| Formula | Symmetry | Functional | Result | lab value |
|---|---|---|---|---|
| Pd2BaTe4 | P2_1/m | r²SCAN+rVV10 | volume 30.9 Å³ per atom | - |
| α-BaTiP2O8 | - | hybrid DFT (HSE06) | computed band gap 4.45 eV | BaTiP2O8 (phase not stated): band gap = 3.8 eV (298 K) |
| BiLaS3 | P2_1/m | r²SCAN+rVV10 | hole mass (at 11° from c) 0.71 m_e; hole mass (along b) 1.3 m_e; hole mass (at 11° from the normal to the bc plane) 6.2 m_e | - |
| K3YbS3O12 | Cc | DFT (r2SCAN) | energy of formation -2.12 eV per atom | - |
| Ag2RhCa8 | C2/m | DFT (r2SCAN) | volume 33.7 Å³ per atom | - |
| ordered Rb1.5Na0.5OsO4 | P-3m1 | r²SCAN shifted to the HSE06 gap | computed onset above band gap 0.08 eV; onset of direct absorption at 10 per μm 2.70 eV; direct absorption at 589 nm 0.00 per μm; efficiency of an ideal solar cell 0.5 μm thick by direct absorption 10.0 % | - |
| CuBa2F6 | Cmce | DFT (r2SCAN) | bulk over shear modulus 2.56; longitudinal sound speed 3.99 km/s; transverse sound speed 2.02 km/s; mean sound speed 2.27 km/s; Debye temperature 273 K; minimum lattice thermal conductivity 0.73 W/(m K) | - |
| Zr2FeS4 | Cm | DFT (r2SCAN) | elastic constant (C46) -17.9 GPa | - |
| NaTlS3 | Cm | r²SCAN+rVV10 shifted to the HSE06 gap | refractive index at 589 nm (at 32° from a) 2.71; refractive index at 589 nm (along b) 3.04; refractive index at 589 nm (at 13° from c) 3.26 | - |
| UCaBr6 | C2/c | r²SCAN+rVV10 shifted to the HSE06 gap | onset of direct absorption at 1 per μm 3.09 eV; computed onset above band gap 0.05 eV; onset of direct absorption at 10 per μm 4.75 eV; direct absorption at 589 nm 0.00 per μm; efficiency of an ideal solar cell 0.5 μm thick by direct absorption 1.4 % | - |
| C16H18N2O3 | P2_1 | r²SCAN+rVV10 | mean electron mass 2.90 electron masses | - |
| Y8NiPd2 | C2/m | DFT (r2SCAN) | states at the Fermi level 0.89 per eV per atom | - |
| RhP3O9 | Cc | DFT (r2SCAN) | electron density of states mass 13 m_e; effective density of conduction states at 300 K 1.1e+21 per cm³; distance to the next conduction band 0.00 eV; hole mass 5.3 m_e; hole density of states mass 6.2 m_e; effective density of valence states at 300 K 3.9e+20 per cm³ | - |
| Al2Ni8Mn | C2/m | DFT (r2SCAN) | quadrupole coupling size (Al) 2.24 MHz; highest NQR line (Al) 0.612 MHz | - |
| Ba4TeSeI2 | P2/m | r²SCAN+rVV10 | width of hyperbolic range 0.00 eV; mean interband ε2 from 800 to 2500 nm 2.8 | - |
| Ni16Mn3Cr3Si7 | R3m | DFT (r2SCAN) | mean Bader basin volume (Cr) 11.9 Å³; mean Bader basin volume (Mn) 11.8 Å³; mean Bader basin volume (Ni) 11.8 Å³; mean Bader basin volume (Si) 10.9 Å³ | - |